Calculated properties

InAl₇N₅AsP₂ in Pm, monoclinic (+2% [010] uniaxial strain) was studied in HSE06, where its calculated direct band gap equals 0.646 eV.

Sn₃Ge₃Se₂Te₄ in Cm, monoclinic (P = 1.5 GPa) was studied in PBE0, where its calculated direct band gap equals 0.953 eV.

Within HSE06, Al₃As₂Sb in P3m1, trigonal is found to have a calculated direct band gap of 1.433 eV and a directional harmonic mean hole mass ⟨1/mh*⟩⁻¹ of 0.250 m0.

La2O2Se in I4/mmm (+1% biaxial strain in the (001) plane, other dimensions held) was studied in DD-RSH-CAM, where its calculated direct band gap equals 3.914 eV.

Within r2SCAN+D4, BaCdOSe in P6₃mc, hexagonal ((0001) in-plane biaxial strain of -0.75%) is found to have a calculated direct band gap of 2.166 eV.

HfSn3S7Se in R3m was studied in HSE12, where its calculated direct band gap equals 1.849 eV.

Within HSE06, Cd₃In₂GaP₃Se₃ in Cm, monoclinic ((010) in-plane biaxial strain of -0.8%) is found to have a calculated direct band gap of 1.432 eV, a strain energy per atom of 1.227 meV/atom and an average of the two in-plane principal stresses (tension taken as positive) of -0.943 GPa.

Within HISS+SOC, Na₂GeN₂ in I4/mmm, tetragonal is found to have a calculated direct band gap of 2.167 eV.